First-principles data

- CsIF$_{6}$ [No. 166]: revTPSS formation energy -1.93 eV per atom
- Sc$_{3}$GaN [No. 221]: MS0 formation energy -1.19 eV per atom
- Sc$_{2}$ZrGaO [No. 123]: r²SCAN formation energy -1.54 eV per atom
- Sr$_{5}$Te$_{3}$SSe [No. 8]: r²SCAN formation energy -2.17 eV per atom
- Rb$_{2}$Li$_{2}$ThO$_{4}$ [No. 12]: mBEEF (remark: doubtful: it includes the strain energy of another functional's geometry) formation energy -2.52 eV per atom
- CsLiMgS$_{2}$ [No. 12]: r²SCAN formation energy -1.60 eV per atom
- Sr$_{2}$AgAl [No. 225]: r²SCAN formation energy -0.15 eV per atom
- Sr$_{2}$ZnO$_{3}$ [No. 71]: r²SCAN formation energy -2.48 eV per atom
- ordered Sn$_{0.125}$Ge$_{0.125}$Si$_{0.75}$ [No. 156]: LDA formation energy 0.09 eV per atom
- BaCa$_{2}$Mg [No. 123]: r²SCAN-L formation energy 0.00 eV per atom
- Cs$_{5}$HBr$_{3}$F [No. 8]: SevenNet-l3i5 (machine-learned potential) formation energy -1.68 eV per atom
- NaGeP [R3m]: LDA formation energy -0.31 eV per atom